F-43m 3C-SiC with Cd impurities filling 3.12% of the C sites (N_Cd = 1.5×10²¹ cm⁻³), periodic dopants in charge state q = 0, undoped lattice parameters from r2SCAN, w/o SOC
functional: HSE06 on r2SCAN geometries
remark: not checked against measurements
magnetic moment per dopant: 2 μB
magnetic moment on Cd: 0.44 μB
magnetic moment on Cd's neighbors: 0.46 μB

substitutionally W-doped Zn2SnO4 (P4122) (12.5% of Zn sites, 3.1×10²¹ cm⁻³), neutral dopant in a periodic supercell, site coordinated by 6 O, undoped r2SCAN lattice parameters, site symmetry 2, without SOC
functional: TASK on r2SCAN geometries
remark: not checked against measurements
magnetic moment per dopant: 3.03 μB
magnetic moment on W: 2.39 μB
magnetic moment on W's neighbors: 0.04 μB

Si3Ge (P-4m2) with a substitutional V concentration of 7.5×10²⁰/cm³ (6.25% of Ge lattice sites), ordered-alloy model without spin-orbit coupling, periodic arrangement of neutral dopant atoms, undoped bulk r2SCAN cell dimensions
functional: LAK on r2SCAN geometries
remark: not checked against measurements
magnetic moment per dopant: 1 μB
magnetic moment on V: 1.19 μB
magnetic moment on V's neighbors: -0.13 μB

GaAs (F-43m) with Zr on 1.56% of the Ga sites (3.4×10²⁰ cm⁻³), periodic array of neutral dopants, at the undoped r2SCAN lattice, no spin-orbit coupling
functional: LAK on r2SCAN geometries
remark: not checked against measurements
magnetic moment per dopant: 1 μB
magnetic moment on Zr: 0.55 μB
magnetic moment on Zr's neighbors: -0.06 μB

tin-doped P6₃mc AlN with 1.39% substitution on the aluminum sublattice (6.7×10²⁰ dopant atoms/cm³), periodic dopants in charge state q = 0, undoped lattice parameters from r2SCAN, w/o SOC
functional: r²SCAN
remark: not checked against measurements
magnetic moment per dopant: 1 μB
magnetic moment on Sn: 0.18 μB
magnetic moment on Sn's neighbors: 0.47 μB

silicon-doped InAlP2 (P-4m2) with [Si_Al] = 1.4×10²¹ cm⁻³ (12.5% of that sublattice), ordered-alloy model without spin-orbit coupling, periodic arrangement of neutral dopant atoms, undoped bulk r2SCAN cell dimensions
functional: HSE06 on r2SCAN geometries
remark: not checked against measurements; unreliable, as the coarse k-mesh may polarize the carriers falsely
magnetic moment per dopant: 0.69 μB
magnetic moment on Si: 0.04 μB
magnetic moment on Si's neighbors: 0.04 μB

MgZnO2, Pmc2₁ phase, with 12.5% of Mg replaced by Nb (2.6 × 10^21 cm^-3), ordered-alloy model without spin-orbit coupling, periodic arrangement of neutral dopant atoms, undoped bulk r2SCAN cell dimensions
functional: LAK on r2SCAN geometries
remark: not checked against measurements
magnetic moment per dopant: 2.06 μB
magnetic moment on Nb: 1.50 μB
magnetic moment on Nb's neighbors: 0.13 μB

Ga-site-doped GaAs (F-43m) with 6.9×10²⁰ Pb atoms per cm³ (3.12% of that sublattice), periodic dopants in charge state q = 0, undoped lattice parameters from r2SCAN, w/o SOC
functional: TASK on r2SCAN geometries
remark: not checked against measurements
magnetic moment per dopant: 0.85 μB
magnetic moment on Pb: 0.13 μB
magnetic moment on Pb's neighbors: 0.35 μB

Si3Ge (P-4m2) with V on 2.08% of the Si sites (7.5×10²⁰ cm⁻³), ordered alloy, periodic array of neutral dopants, site beside 2 Si and 2 Ge, at the undoped r2SCAN lattice, site symmetry mm2, no spin-orbit coupling
functional: r²SCAN
remark: not checked against measurements; another form is close in energy, and other methods may prefer it
magnetic moment per dopant: 1.02 μB
magnetic moment on V: 1.29 μB
magnetic moment on V's neighbors: -0.17 μB

beryllium-doped 4H-SiC (P6_3mc) containing 3.0×10²¹ cm⁻³ of substitutional Be_Si (6.25% of that sublattice), ordered array of neutral impurities on hexagonal (h) sites, 4 nearest-neighbor C, pure host's r2SCAN lattice, local symmetry 3m, spin-orbit coupling neglected
functional: r²SCAN
remark: not checked against measurements; another form is close in energy, and other methods may prefer it; its carriers are neither clearly free nor bound
magnetic moment per dopant: 0.46 μB
magnetic moment on Be: 0.03 μB
magnetic moment on Be's neighbors: 0.24 μB

Ga-site-doped GaAs (F-43m) with 3.4×10²⁰ Hf atoms per cm³ (1.56% of that sublattice), periodic dopants in charge state q = 0, undoped lattice parameters from r2SCAN, w/o SOC
functional: LAK on r2SCAN geometries
remark: not checked against measurements
magnetic moment per dopant: 0.95 μB
magnetic moment on Hf: 0.44 μB
magnetic moment on Hf's neighbors: -0.05 μB

3C polytype of SiC (F-43m) in which zinc substitutes for 1.56% of the carbon atoms (7.6×10²⁰ dopants per cm³), periodic dopants in charge state q = 0, undoped lattice parameters from r2SCAN, w/o SOC
functional: LAK on r2SCAN geometries
remark: not checked against measurements
magnetic moment per dopant: 2 μB
magnetic moment on Zn: 0.43 μB
magnetic moment on Zn's neighbors: 0.41 μB

Si (Fd-3m) with V on 0.781% of the Si sites (3.9×10²⁰ cm⁻³), periodic array of neutral dopants, at the undoped r2SCAN lattice, no spin-orbit coupling
functional: LAK on r2SCAN geometries
remark: not checked against measurements; its carriers are neither clearly free nor bound
magnetic moment per dopant: 2.85 μB
magnetic moment on V: 2.13 μB
magnetic moment on V's neighbors: -0.06 μB

2H-MoTe2 (space group P63/mmc) with V replacing 2% of the Mo atoms (2.6×10²⁰ cm⁻³), layered bulk, periodic dopants (q = 0), undoped r2SCAN+rVV10 cell, w/o SOC
functional: LAK on r2SCAN+rVV10 geometries
remark: not checked against measurements
magnetic moment per dopant: 0.46 μB
magnetic moment on V: 0.24 μB
magnetic moment on V's neighbors: -0.07 μB

Pb-doped GaAs (F-43m, 6.25% of Ga sites substituted, 1.4×10²¹ cm⁻³), periodic dopants in charge state q = 0, undoped lattice parameters from r2SCAN, w/o SOC
functional: r²SCAN
remark: not checked against measurements; its carriers are neither clearly free nor bound
magnetic moment per dopant: 0.67 μB
magnetic moment on Pb: 0.09 μB
magnetic moment on Pb's neighbors: 0.25 μB

ZnO (space group P63mc) doped with 1.2×10²¹ cm⁻³ V (2.78% of the Zn sublattice), periodic dopants in charge state q = 0, undoped lattice parameters from r2SCAN, w/o SOC
functional: LAK on r2SCAN geometries
remark: not checked against measurements
magnetic moment per dopant: 2.03 μB
magnetic moment on V: 1.84 μB
magnetic moment on V's neighbors: 0.03 μB